Simulation summary

At the DFT-PBEsol level, VPd3Au2 in Cmmm (remark: not the ground state) shows an average volume per atom of 15 Å³/atom.

At the PET-MAD-S 1.6 (machine-learned potential) level, BiTeF in P63mc shows an average volume per atom of 28 Å³/atom.

According to SevenNet-l3i5 (machine-learned potential), TaNbAsP in Pc (+1% biaxial strain in the (010) plane) has an average volume per atom of 17 Å³/atom.

At the PET-OMAD-S (machine-learned potential) level, Ge1 Si6 Sn1 in Pmm2 shows an average volume per atom of 22 Å³/atom.